First-principles data

Calculations on the reaction [C5H7O2]* + HfCp(NMe2)3 → NMe2* + [C5H7O2]Hf(C5H5)(NMe2)2* (HfCp(NMe2)3 = (cyclopentadienyl)tris(dimethylamido)hafnium) at a full inhibitor layer of acetylacetone (enol) (bound by Hacac + OH* → C5H7O2* + H2O; 3.3 per nm²), less one molecule per cell, on a-HfO2 slab with 6.7 surface OH per nm² (1.19 nm² cell) with rev-vdW-DF2//r2SCAN+rVV10 (remark: not checked against measurements; one patch of a glass that a learned potential made; other bonds change too) yield a ΔE_rxn (separated reactants → adsorbed products) of 0.14 eV. With CCSD(T)//ωB97X-D3(BJ), we obtain for the gas-phase dissociative ionization e⁻ + TaCl2(OEt) → TaCl2⁺ + OEt + 2 e⁻ (remark: not checked against measurements; a structure keeps a stray imaginary mode) a 0 K thermochemical threshold energy of 13.03 eV. Calculations on the gas-phase reaction PEt3 + NH3 → PEt2(NH2) + C2H6 with transition-state theory on r2SCAN-D4//PBE0-D3(BJ) (remark: not checked against measurements; the barrier from the reactants' complex may be much higher) yield a log10 k_eff (s⁻¹) per molecule at 100 Pa co-reactant pressure and 200 °C of -27.9, a log10 k_eff (s⁻¹) per molecule at 100 Pa co-reactant pressure and 300 °C of -22.6 and a log10 k_eff (s⁻¹) per molecule at 100 Pa co-reactant pressure and 400 °C of -18.8. With RPBE//rev-vdW-DF2, we obtain for the reaction Si2* → 2 Si* on Si-terminated C54-TiSi2(111) (remark: the saddle has no imaginary mode on a rigid slab; the surface itself rearranges) an activation energy from the adsorbed reactant of 0.52 eV. With RPBE-D3//r2SCAN+rVV10, we obtain for Mo(CO)6 precursor or reactant on a fluorinated monoclinic ZrO2(-111) surface with 18.0 fluorine atoms per nm² (coverage 0.75 per nm², intact) (remark: not checked against measurements; the surface is metastable, as it has a lower form; a bond of the surface opens) an E_ads (negative for stable adsorption) of -0.35 eV. Calculations on P trapped at a vacancy of Al in RuAl in Pm-3m with r2SCAN+rVV10 on rescaled r2SCAN geometries (remark: not checked against measurements; the lone vacancy reconstructs, with one Ru atom moved from its own site to a site of Al) yield a log10 of the vacancy-to-host-atom ratio at which half of the phosphorus is trapped at 100 °C of -95.2, a log10 of the vacancy-to-host-atom ratio at which half of the phosphorus is trapped at 400 °C of -52.7 and a log10 of the vacancy-to-host-atom ratio at which half of the phosphorus is trapped at 800 °C of -33.0. Calculations on the gas-phase dissociation InMeI → InI + CH3 with ωB97M-V//ωB97X-D3(BJ) (remark: not checked against measurements) yield a bond cleavage energy at 0 K of 0.69 eV. Calculations on atomic I adsorbed on Si-terminated Mo3Si(110) with RPBE//rev-vdW-DF2 (remark: the same calculation in rev-vdW-DF2 missed its lab check on binding energies) yield a harmonic Gibbs free energy of adsorption at 10 Pa and 200 °C of -1.04 eV, a harmonic Gibbs free energy of adsorption at 10 Pa and 300 °C of -0.84 eV and a harmonic Gibbs free energy of adsorption at 10 Pa and 400 °C of -0.64 eV. With r²SCAN, we obtain for a boron substitutional neighboring interstitial fluorine in diamond cubic silicon in Fd-3m (charge 0, C1 but nearly Cs symmetry, atom: the defect's F, with 2 Si as neighbours) a largest principal self-force constant with all other atoms frozen of 20.8 eV/Å², a second-largest eigenvalue of the single-atom Hessian (all other atoms frozen) of 0.95 eV/Å² and a lowest eigenvalue of the single-atom Hessian (all other atoms frozen) of 0.91 eV/Å². With r2SCAN with a full core hole, we obtain for an O atom (neighbours Zn at 1.87 Å (which has 4 O), Zn at 1.87 Å (4 O), Zn at 1.93 Å (4 O)) in amorphous In-Ga-Zn oxide (In:Ga:Zn = 5:1:6) (defect-free, quenched sample 3, 1 eV broadening, energy scale calibrated to ZnO's measured peak) (remark: not checked against measurements; a learned potential made the glass) an O K-edge XAS peak cross-section (1st of 3 peaks) of 0.94 Mb, an O K-edge XANES peak height (absolute cross section, 2nd of 3 peaks) of 0.50 Mb and a maximum cross-section of the 3rd of 3 peaks in the O K-edge absorption spectrum of 0.46 Mb. With RPBE//r2SCAN+rVV10, we obtain for the removal of one surface atom as Mo(g) on Cl-adsorbed Mo(100) (θ = 7.6 Cl/nm², initially adsorbate-free surface) (0.79 nm² cell) (remark: not checked against measurements; an upper bound; r2SCAN+rVV10's magnetism here may be an artefact) an energy required for removal at the least strongly held site found, any ligands being taken from the surface of 5.94 eV. With r2SCAN on r2SCAN+rVV10 geometries, we obtain for a surface Al atom (bonded to 3 O, and to F of the adsorbate; 0.4 Å above the adsorbate-free surface's top heavy atom) beside intact adsorbed BF3 on pristine α-Al2O3(0001) (coverage 0.73 per nm²) (remark: partly dissociated, with a bond stretched by over 18%) an atoms-in-molecules (AIM) charge on Al in the ground state of 2.48 e and a final-state Bader charge of Al, including the core-hole charge of 2.99 e. With PBE0-D3(BJ) on r2SCAN+rVV10 geometries, we obtain for the reaction Si-C + H2O → Si-OH + H-C of one molecule with one Si-C bond in amorphous SiCN:H dielectric whose H atomic fraction is 21% (represented by Si46N32C26H28) (at one 2.08 Å bond picked as typical, with the attacked Si bonded to 1 H, 1 N and 2 C, and the leaving C to 1 H and 3 Si at angles of 93°, 120° and 138° to the bond) (remark: not checked against measurements; the glass is a bond-switching model; this glass's gap and easiest reactions may be those of defects) an energy of the molecular precursor state relative to the gas-phase molecule plus the empty glass of 0.15 eV. Calculations on the dissociation of adsorbed Al(CH3)Cl2 into adsorbed Al(CH3)Cl and Cl on Ni(111) with RPBE//rev-vdW-DF2 (remark: a bond is so stretched that an adsorbate may be little more than its pieces) yield an activation energy from the adsorbed reactant of 0.02 eV. Calculations on the reaction Ge-H* + SiH3Cl → Ge-SiH3* + HCl on H-passivated Ge(100)-2×1 with each dimer atom bonded to one H (1.28 nm² cell) with r2SCAN+rVV10 (remark: not checked against measurements) yield a ΔE_rxn (separated reactants → adsorbed products) of 0.30 eV, an energy of the separated products relative to the separated reactants of 0.49 eV and a byproduct desorption energy, E_des of 0.19 eV. Calculations on titanium on the aluminum site in CuAl in C2/m (the 2d Al site, cell with β = 125°) with RPBE + defect scattering theory (remark: not checked against measurements) yield a direction-averaged residual resistivity per atomic percent in the dilute limit of 25.6 μΩ cm per at.%.